Q: What does PET-MAD-S 1.6+D3(BJ) (machine-learned potential) give for an ultrathin sheet of S₄Se₂Sn₂Zr (space group C2/m) (layer count 2)?
A: The cleavage energy E_cl is 0.32 J/m2.

Task: estimate the PBEsol result for C₂Ga₂TaTi₃ (space group P3m1) (remark: without LO-TO splitting).
Answer: highest optical phonon frequency at Γ 684 cm⁻¹

Q: What does HSE12+SOC give for a (100) slab of CoRhTaZn (space group I4̄m2) (6.0 Å slab)?
A: The N(E) within ~0.2 eV of E_F is 0.354 states/eV per atom.

Q: What does LDA give for Ni2AgCuIn2 (space group P3m1)?
A: The E_form is 0.04 eV per atom.

Q: What does HSEsol give for a Sn-for-Ti substitution (Sn_{Ti}) (site 1 of 3) in CCrN₃Ti₃ (space group R3m) (doped with 16.7% tin)?
A: The total spin moment m_s of the cell is 5.018 Bohr magnetons and the highest spin magnetic moment among all atomic sites is 2.483 Bohr magnetons.

Task: estimate the LDA result for Ga₄HfTiZr₄ (space group P4/m).
Answer: N(E) within ~0.4 eV of E_F 1.065 states/eV per atom, spin polarisation in the vicinity of the Fermi level -0.58 % and highest spin magnetic moment among all atomic sites 0.712 Bohr magnetons

Task: estimate the rev-vdW-DF2 result for a Cd-for-Zn substitution (Cd_{Zn}) in CaRhZn (space group C2/m) (1 out of 12) (remark: doubtful: it includes the strain energy of another functional's geometry).
Answer: substitution energy E_sub 0.51 eV

Task: estimate the HSE06 result for a (100) slab of β-AgAlO₂ (10.7 Å slab).
Answer: electron affinity χ 4.08 eV